Formula; Symmetry; System; Method; Remark; Result
bare GaAs(110) slab; -; "etch step *AsH + HF(g) → F (on 1 Ga) + *AsH-H (HF splitting its H-F bond; once the site has reacted with 1 HF), cell area 1.35 nm²"; HSE06-D3(BJ)//r2SCAN+rVV10; not checked against measurements; "E_act (adsorbed reactants → TS) 1.38 eV; transition-state energy relative to the separated reactants 0.54 eV; E_a,rev 0.47 eV"
the aqueous cleavage of the Si-Si bond of Si(OH)2-Si on an edge of a ten-atom cage cut from silicon and capped with H, as on a (100) face (a cluster model of silicon) by OH⁻ with N(CH3)4⁺; -; 3 further explicit waters, etchant at 1 mol/L, its parts already together, associative path; B3LYP-D4/C-PCM; this method missed its lab check; ΔG at 25 °C from the lower to the upper of the two points defining the ωB97M-V barrier 69.9 kJ/mol
hydroxylated rutile-phase SnO₂(110) bearing 4.7 terminal and 4.7 bridging OH groups per nm²; -; reaction O-H* + SnMe(NMe2)3 → O-SnMe(NMe2)2* + HNMe2 (first ligand exchange), 1.29 nm² supercell; rev-vdW-DF2//r2SCAN+rVV10; "r2SCAN+rVV10 missed its lab check on barriers; no saddle was found; sensitive to the slab's thickness; the barrier from the intact adsorbed state is unknown"; effective energy barrier including the desorption step (largest climb from any state to any later state) 0.50 eV
initially bare rutile GeO2(110), after adsorbing 3.7 HF per nm²; -; 1.07 nm² cell; r2SCAN+rVV10; "from a provisional projection; sensitive to the slab's thickness"; "avg. ICOHP (O–Ge back bonds, intact), before modification, surface O binding 1 added H -7.64 eV; ⟨ICOHP⟩ of intact O–Ge backbonds, after modification, surface O with 1 added H -5.21 eV"
N_O defect near the interface between amorphous HfO₂ and the amorphous In₂O₃ beneath it; -; depth in a-In₂O₃ = 5.5 Å, relative to interface 1; HISS; "one site in one model; a metastable level in HSE06; includes a wider rearrangement of the stack; a lower state of another sort isn't counted; an unsure charge correction; the same calculation in HSE06 missed its lab check"; E(+6/+5) − E_V, with E_V of amorphous In₂O₃ 1.65 eV
monoclinic hafnium oxide; P2₁/c, #14; Al-In pair (Al_Hf–In_Hf), charge -1, spin 1/2, about C1 symmetry, nucleus: Hf with 7 O at 2.07 to 2.21 Å, 3.13 Å from the atom with the most spin; DD-PBE0 on HSE06 geometries; "this charge is never the stable one; the isotropic part lacks core polarization"; "isotropic component of the ¹⁷⁷Hf hyperfine tensor -7.51 MHz; dipolar ¹⁷⁷Hf hyperfine coupling constant T (A∥ = a_iso + 2T) -0.31 MHz"
free-standing (1̄11) slab of monoclinic (P21/c) ZrO₂ with 6 cation layers; -; unpassivated slab, 1 substitutional Nb at Zr and 1 substitutional N at O per 44 Å² in-plane cell, dopants in the second cation plane from the surface; PBEsol on r2SCAN+rVV10 geometries; not checked against measurements; "Nb incorporation energy from monoclinic NbON with monoclinic ZrO₂ formed 0.402 eV per Nb; doping-induced shift of the dopant-side vacuum level relative to the far-side vacuum level 0.12 eV"
the transition state of the gas-phase ligand exchange MoO2(acac)2 + BH3 → MoH(O)2(acac) + BH2OC(CH3)(CHC(CH3)(O)); -; "singlet path, step 1 of 2; acac: acetylacetonate"; ωB97X-V; -; "absolute value of the imaginary frequency 145 cm-1; length of the extra molybdenum-boron bond connecting the two reaction partners 2.81 Å; Mayer bond order of the additional Mo–B bond between the two reactants 0.14; sum of Hirshfeld charges on the atoms of the first reactant 0.29 e"
OH-terminated α-Al₂O₃(0001) with 15.3 bridging OH nm⁻²; -; band of the umbrella of CH3 bonded to C (2 modes per cell) at the reacting site after the step Ru(dmbd)(CO)3 → Ru(dmbd)(CO)2* + CO (dmbd = 2,3-dimethylbutadiene), 1.4 nm² surface cell; rev-vdW-DF2; "such values missed their lab check in r2SCAN+rVV10; the product may have lower forms"; intensity-weighted band center in the harmonic approximation 1365 cm-1
4H-silicon carbide; -; interstitial Pt (Ptᵢ), polytype 4H, charge state 0; r2SCAN + T-matrix; not checked against measurements; ν_res, lowest resonant scattering frequency of phonons, sharp or broad, from phase shifts 2.8 THz
ZrCl₄/ZrN(100), clean surface; -; not dissociated, surface concentration 0.73E14 cm-2; r2SCAN+rVV10; -; "shortest adsorbate–surface Cl–Zr distance 2.63 Å; shortest adsorbate–surface Zr–N distance 2.15 Å; largest Δr(Zr–Cl) upon adsorption 0.212 Å"
rutile (titanium dioxide); -; Co dopant on a Ti site (Co_Ti), charge -2, spin 3/2, about D2h symmetry, nucleus: O with 2 Ti at 1.86 to 1.87 Å and 1 Co at 2.08 Å, 2.08 Å from the atom with the most spin, mean of 4 alike; HSE; -; "isotropic hyperfine interaction with the oxygen-17 nucleus -12.4 MHz; electron–nuclear dipolar coupling constant T for ¹⁷O (A∥ = A_iso + 2T) -2.25 MHz; ¹⁷O quadrupole coupling constant 1.44 MHz; nuclear quadrupole coupling asymmetry η 0.81; net unpaired spin inside the atomic Voronoi polyhedron 0.034 electrons; atomic s spin population ρ_s (PAW sphere) 0.004 electrons"
amorphous Ga-Zn oxide (Ga:Zn = 2:1); -; "O atom (bonded to 3 Ga; 3.66 Å from the defect) at an O vacancy holding two H (charge +2; as one H on metal and a hydroxyl; the missing O was bonded to 2 Ga and 2 Zn; nearest metals Ga at 1.7 Å, Ga at 2.3 Å, Zn at 2.4 Å, Zn at 2.5 Å and Ga at 3.5 Å)"; LAK on r2SCAN geometries; "such values missed their lab check; a learned potential made the glass"; NQCC C_Q for ¹⁷O 5.43 MHz
a single W adatom at an A step (with a square microfacet) of Ir(111); -; -; transition-state theory on r2SCAN+rVV10; this method missed its lab check on barriers; "terrace hopping rate per path at 25 °C 27 s⁻¹; terrace hopping rate per path at 100 °C 4500 s⁻¹; terrace hopping rate per path at 250 °C 1.5e+06 s⁻¹; terrace hopping rate per path at 400 °C 3.9e+07 s⁻¹"
α-cristobalite SiO2(101) with 4.9 single silanols per nm²; -; band of the O-H stretch of OH bonded to Si (one mode per cell) at the reacting site after the step O-HfBr3* + H → O-HfBr2* + HBr (earlier: HfBr4 binds at O-H and loses Br as HBr), 1.6 nm² cell; GGA-PBEsol; "not checked against measurements; the product may have lower forms"; IR intensity per cell with the field normal to the surface 49 km/mol
HZO; Pc, #7; W-Y pair (W_Hf–Y_Hf), polar orthorhombic phase, Hf and Zr in alternate (001) planes, charge -1, spin 1, about C1 symmetry, nucleus: O with 1 W at 2.04 Å, 1 Hf at 2.13 Å and 1 Zr at 2.15 Å, 2.04 Å from the atom with the most spin; PBEsol on HSE06 geometries; -; "isotropic hyperfine interaction with the oxygen-17 nucleus 2.88 MHz; electron–nuclear dipolar coupling constant T for ¹⁷O (A∥ = A_iso + 2T) 2.16 MHz; ¹⁷O quadrupole coupling constant 2.44 MHz; net unpaired spin inside the atomic Voronoi polyhedron 0.084 electrons"
amorphous In-Ga oxide (In:Ga = 2:1); -; "O atom (bonded to 2 In and 1 Ga; to 4 In without the defect; 2.20 Å from the defect) at interstitial H (charge -1; as a hydroxyl; nearest metals In at 2.5 Å, Ga at 2.7 Å, In at 2.8 Å, In at 2.8 Å and Ga at 2.9 Å)"; LAK on r2SCAN geometries; "such values missed their lab check; a learned potential made the glass; it may ionize in a larger cell; metals trap two of the electrons, and in HSE06 such forms are almost never as stable as charge +1; includes a lasting rearrangement of the glass"; NQCC C_Q for ¹⁷O 3.15 MHz
distorted cubic TaN(100) without adsorbates; -; "surface Ta atom (bonded to 5 N, and to Cl of the adsorbate; 0.5 Å below the adsorbate-free surface's top heavy atom) beside reacted SiH3Cl (split into SiH2 (on N and Ta), H (on Ta) and Cl (on Ta)), adsorbed at an areal density of 0.65/nm²"; RPBE ΔSCF on r2SCAN+rVV10 geometries; "its lab check passed, but had no case like this; the thin slab distorts; the surface is metastable, as it has a lower form; the slab is probably too thin, so it may be 0.4 eV off; other products may be lower"; tantalum 4f7/2 core-electron binding energy shift (ΔCEBE) from the same level in the substrate -0.06 eV
zircon (ZrSiO₄); -; Fe dopant on a Si site (Fe_Si); HSE; -; "Fe–O nearest-neighbour bond length for charge -1 1.81 Å; Δr(Fe) from the lattice site, q = -1 0.00 Å; Fe–O nearest-neighbour bond length for charge -2 1.88 Å; Δr(Fe) from the lattice site, q = -2 0.00 Å"
gaseous TaCl(OEt); -; name: chloro(ethoxo)tantalum; G0W0@ωB97X-D3(BJ)//ωB97X-D3(BJ); "not checked against measurements; a ground state's spin is unsure; spin-contaminated"; "E_B of occupied level 7 (numbered from the HOMO, degenerate levels grouped) 12.6 eV; E_B of occupied level 8 (numbered from the HOMO, degenerate levels grouped) 14.0 eV; E_B of occupied level 9 (numbered from the HOMO, degenerate levels grouped) 14.3 eV; E_B of occupied level 10 (numbered from the HOMO, degenerate levels grouped) 15.3 eV; E_B of occupied level 11 (numbered from the HOMO, degenerate levels grouped) 16.9 eV; E_B of occupied level 12 (numbered from the HOMO, degenerate levels grouped) 16.9 eV"
Al(CH₃)₂Cl* → Al(CH₃)₂* + Cl* on Al-terminated Al₃Ta(110) with 17.2 Al/nm² preadsorbed; -; supercell area of 1.4 nm²; harmonic transition-state theory on optB88-vdW//rev-vdW-DF2; the same calculation in rev-vdW-DF2 missed its lab check on clean surfaces' barriers; "log10 of the forward rate constant in s⁻¹ at 200 °C 9.8; log10 of the forward rate constant in s⁻¹ at 300 °C 10.2; log10 of the forward rate constant in s⁻¹ at 400 °C 10.5; log₁₀(k_−1/s⁻¹), reverse step, per site with θ = 1 for each reacting adsorbate, T = 300 °C 11.8; log10 of the reaction probability per gas-surface collision at 300 °C 0.0"
pristine (101̄0) facet of β-phase Si₃N₄; -; "Zn atom (in C2H5Zn; bonded to C, and to 2 N of the surface) of reacted ZnEt2 (split into C2H5Zn (on N) and C2H5 (on Si)), adsorbed at an areal density of 0.76/nm²"; r2SCAN+rVV10; other products may be lower; "d_Zn-C 1.94 Å; shortest Zn–N_surf bond distance 1.97 Å; longest Zn–N bond length to the surface 2.07 Å; perpendicular height above the outermost heavy atom of the adsorbate-free substrate 1.4 Å"
α-SnO; P4/nmm; interstitial H, charge +1, C1 but nearly Cs symmetry; HSE06 at r2SCAN's lattice; the structure may be metastable in r2SCAN; bond length r(H–O) in the defect centre 0.980 Å
gas-phase dissociative ionization e⁻ + Mg(NH2)(NHtBu) → Mg(NHtBu) + NH2⁺ + 2 e⁻; -; -; CCSD(T)//ωB97X-D3(BJ); not checked against measurements; reaction threshold energy from thermochemistry at 0 K 14.77 eV
Zr(NEtMe)4 adsorbed on Si0.5Ge0.5(100), with OH on each dimer's Si and H on its Ge, on alternate sides of the row; -; not dissociated, surface concentration 0.41E14 cm-2; r2SCAN+rVV10; "not checked against measurements; one random arrangement of the alloy; at best metastable, as a reacted form is lower in r2SCAN+rVV10"; adsorption energy (negative if bound) -1.09 eV
the reaction Co(CO)2(NO)* → Co(CO)2* + NO* on Al/Co-terminated CoAl(110); -; -; harmonic transition-state theory on r2SCAN+rVV10//rev-vdW-DF2; "the same calculation in rev-vdW-DF2 missed its lab check on barriers; a ligand is bound by another atom than usual; the energy of spin polarization is rev-vdW-DF2's; the slab's lower magnetic state isn't used"; log₁₀(k_−1/s⁻¹), reverse step, per site with θ = 1 for each reacting adsorbate, T = 300 °C 4.6
CH3 adsorbed on Al-terminated θ-CuAl2(001) precovered with 3.8 (Cp) per nm²; -; 1.83 nm² cell; optB88-vdW//rev-vdW-DF2; "the same calculation in rev-vdW-DF2 missed its lab check on clean surfaces; the surface itself rearranges; the search may have missed a lower arrangement of the layer; the clean surface's cell may differ in width"; weakening of adsorption relative to the clean surface (positive if weaker) 0.58 eV
nickel disilicide; Fm3̄m, #225; La diffusion via vacancies, substituting for Si, as a complex with a vacant Si site; r²SCAN; "this method missed its lab check; an upper bound"; diffusion activation energy at constant vacancy concentration -1.01 eV
wurtzite zinc oxide; P6₃mc, #186; interstitial C (Cᵢ), q = +1, S = 1/2, no electron-phonon scattering, defect density 1e20 cm⁻³, orientational average; r2SCAN + T-matrix and Boltzmann transport; "this method missed its lab check on dopants that give free carriers; the defect's scattering is probably a little low; leaves out scattering by the defect's spin or reorientation; rough, as an atom is too loosely held to be harmonic"; "200 K lattice thermal conductivity 45.1 W/(m·K); 400 K lattice thermal conductivity 23.4 W/(m·K); 600 K lattice thermal conductivity 15.6 W/(m·K)"
detachment of acac from BH₂ in BH₂OC(CH₃)(CHC(CH₃)(O))* on Rh(100), with both fragments remaining adsorbed; -; acac: acetylacetonate; r2SCAN+rVV10//rev-vdW-DF2; "the same calculation in rev-vdW-DF2 missed its lab check; a lower, chelated state may have been missed; further bonds break past the saddle"; transition-state energy relative to the adsorbed reactant 0.78 eV
the reactant complex of the gas-phase protolysis TaBr5 + CH3CH(CH3)OH → Ta(CH3CH(CH3)O)Br4 + HBr; -; singlet; PBE0-D3(BJ)//ωB97X-D3(BJ); not checked against measurements; H − H(separated reactants) at 298 K -89.2 kJ/mol
hafnium carbide; Fm3̄m, #225; Ge diffusion via vacancies, substituting for C, as a complex with a vacant C site; RPBE on r2SCAN geometries; the same calculation in r2SCAN missed its lab check; diffusion activation energy at constant vacancy concentration 3.12 eV